Calculated properties

PBE+D3 run on rhombohedral Sb2Se2Te (R3m, #160), neutral vacant Te site (Va_Te), under +3% of biaxial strain in the (0001) plane, 35-atom cell, from the pure elements (remark: doubtful) finished: energy of formation = 1.69 eV
rVV10 run on cubic TiGa3 (Pm-3m, #221), neutral Ga-on-Ti antisite (Ga_Ti), 32-atom cell, Ga-rich (remark: doubtful: it includes the strain energy of another functional's geometry) finished: energy of formation = 1.09 eV
GGA-PBE run on ilmenite zinc metastannate, (0001) slab, 4.8 Å film finished: surface energy = 0.33 J/m^2
LDA run on tetragonal Ca4PSbO (I4mm, #107) finished: min. optical phonon freq. at Γ (imag. as negative) = 97.79 cm-1
GGA-PBEsol run on tetragonal InLiO (P4/mmm, #123), neutral In-on-Li antisite (In_Li), 24-atom cell, from the pure elements finished: energy of formation = 1.44 eV
LDA run on skippenite (Bi2Se2Te) (R-3m, #166), ultrathin sheet, 1 layer finished: hole effective mass (harmonic mean over directions) = 0.670 m_0
LDA run on Pb4Zr2TiSnO12 (I4mm) finished: average volume per atom = 13.4 Å^3/atom
r²SCAN run on TiW (Cmmm) finished: a = 3.174 Å, b-axis lattice constant = 4.525 Å, c-axis length = 4.471 Å, density = 11.98 g/cm³, nearest-neighbor distance averaged over all atoms = 2.741 Å, shortest interatomic distance = 2.741 Å
SevenNet-0 (machine-learned potential) run on α-cristobalite-like carbon dioxide, neutral interstitial Li (Li_i), 24-atom cell, O-rich finished: energy of formation = -3.22 eV
PET-OMat-S (machine-learned potential) run on orthorhombic FeCoNi2 (Pmmm, #47), (110) slab, 8.0 Å film finished: surface energy = 2.09 J/m^2
optB88-vdW run on monoclinic HfTeS2 (P21/m, #11), ultrathin sheet, 1 layer (remark: doubtful) finished: DOS within ~0.2 eV of E_F = 0.116 states/eV per atom
revTPSS run on AlB2-type manganese diboride, neutral vacant Mn site (Va_Mn), 24-atom cell, B-rich (remark: doubtful: it includes the strain energy of another functional's geometry) finished: energy of formation = 0.90 eV
PW91 run on Sn3H, ultrathin sheet finished: DOS within ~0.2 eV of E_F = 0.029 states/eV per atom
non-SCC DFTB+LJ (tight binding) run on 3R-MoS2 (R3m), sheet, 2 layers finished: calculated band-gap energy = 1.70 eV
r²SCAN run on CoNiH2 (P4/mmm) finished: magnetization M = 0.41 Bohr magnetons per atom
GGA-PBE run on GeHf5N8 (I-4), neutral N vacancy (next to 1 Ge and 2 Hf), 28-atom cell, from the pure elements finished: energy of formation = 2.69 eV
r2SCAN+D3(BJ) run on tetragonal NdOI (P4/nmm, #129), ultrathin sheet, 1 layer finished: IP = 6.51 eV
GGA-PBE run on orthorhombic In5N4As (Imm2, #44), (100) slab, 5.5 Å film finished: electron affinity = 4.48 eV
PW91 run on TiNbO4, (010) thin film, about 10 Å thick ({110} on the underlying tetragonal axes), with Se for the outermost O finished: DOS within ~0.2 eV of E_F = 0.620 states/eV per atom
r²SCAN run on LiInSe2 (Pna21), neutral In vacancy, 32-atom cell finished: calculated largest E_g near the Fermi energy = 1.439 eV, calculated energy of the lowest unoccupied state relative to the highest occupied state = 0.237 eV [experiment: undoped LiInSe2 (orthorhombic, Pna21): band gap = 2.86 eV (direct)]
LDA run on lautite (CuAsS), (100) slab, 22.5 Å film finished: DOS within ~0.2 eV of E_F = 0.042 states/eV per atom
PET-OMAD-S (machine-learned potential) run on tetragonal RuCuAg (I4mm, #107), (100) slab, 6.6 Å film finished: surface energy = 1.67 J/m^2
PBE+D3 run on CsCl-type RbBr (Pm-3m), (110) surface, 11.5 Å film finished: calculated band-gap energy = 3.74 eV [experiment: bulk RbBr (rocksalt, Fm-3m): band gap = 7.4 eV]
GGA-PBEsol run on YSc4AlN6 (Pm) finished: Sc–neighbour distance averaged over the 6 closest atoms = 2.241 Å, Al–neighbour distance averaged over the 6 closest atoms = 2.196 Å